{"formula": "HfZrO4", "sg": "Cmmm", "case": "Er on Hf's site", "xc": "r2SCAN", "number of unpaired spins in the 0 charge state (4f electrons not counted)": 1, "number of unpaired spins in the -1 charge state (4f electrons not counted)": 0.0}
{"formula": "3C-SiC", "case": "gadolinium replacing carbon (Gd_C)", "xc": "r2SCAN", "remark": "a lower state may be missing; the spin is unsure", "number of unpaired spins in the 0 charge state (4f electrons not counted)": 1}